compound & system & method & remark & result \\
\hline
sapphire (alumina) & Mo interstitial (Mo$_{i}$), charge +1, spin 1/2, about Ci symmetry, nucleus: O with 4 Al at 1.87 to 2.11 Å and 1 Mo at 2.14 Å, 2.14 Å from the atom with the most spin, mean of 2 alike & DFT-HSE06 & - & oxygen-17 hyperfine interaction tensor eigenvalue closest to zero 2.20 MHz; intermediate-magnitude principal value of the ¹⁷O hyperfine tensor 2.64 MHz; largest-magnitude principal value of the ¹⁷O hyperfine tensor -5.17 MHz; core-polarization contribution to the ¹⁷O isotropic hyperfine coupling constant 1.22 MHz \\
In-Ga-Zn oxide (amorphous, 3:2:1 metal atomic ratio) & O atom (of a hydroxyl; neighbours In at 2.16 Å (which has 6 O), In at 2.30 Å (5 O), In at 2.37 Å (6 O); H at 0.979 Å; 0.98 Å from the defect) at interstitial H (charge +1; as a hydroxyl; nearest metals In at 2.5 Å, In at 2.5 Å, In at 2.6 Å, In at 3.1 Å and Ga at 3.3 Å) & LAK ΔSCF on r2SCAN geometries & a learned potential made the glass; without the cell's charged background, about 0.2 eV higher per unit of positive charge & O 1s XPS binding energy shift vs. the mean over O atoms in the defect-free film 1.54 eV \\